Formula	Space group	System	Theory	Remark	Result	experiment
S1 Se3 Zr2	No. 8	-	SevenNet-l3i5+D3(BJ) (machine-learned potential)	without LO-TO splitting	highest-frequency Γ mode without LO–TO splitting 324 cm⁻¹	-
B2 CsCl	-	+0.5% (111) biaxial strain	GW (G₀W₀@PBE)	-	computed direct band gap 7.830 eV	unstrained CsCl (CsCl type, Pm-3m): band gap = 8.3 eV (mostly low-temperature values)